DFT results

1. SiOCH, modeled as methylated amorphous SiO2 with 2.8 Si-CH3 and 1.4 OH per nm², reaction OH* + nPrCOOH → C4H7O2* + H2O (nPrCOOH = butanoic acid), 1.45 nm² of surface per supercell: ωB97M-V//r2SCAN+rVV10 (remark: r2SCAN+rVV10 missed its lab check on barriers; one patch of a glass that a learned potential made; the slab may have a lower form) Ea from the adsorbed state 0.90 eV, transition-state energy referenced to the reactants at infinite separation -0.07 eV
2. (001)-oriented silicon with an otherwise bare 2×1 surface and rebonded SB step edges, reaction H* + H* → H2(g) (recombinative desorption) at two neighbouring rebonded atoms at a step's foot (Si-H and Si-H), slab model with a 4.73 nm² lateral cell: HSE06-D3(BJ)//r2SCAN+rVV10 (remark: r2SCAN+rVV10 missed its lab check on barriers; a structure isn't fully relaxed; its electronic state is in doubt; no saddle was found; other bonds change too; the steps were kept buckled, though a level form with spins is lower in some methods) Ea 2.28 eV